Computed values

CdSnSe2 (P4/mmm)
functional: BEEF-vdW
remark: without LO-TO splitting
top zone-centre optical mode: 110 cm⁻¹

Ge2Mo3SiTi3 (P-62m, no. 189)
functional: HISS
V/N: 15 A^3/atom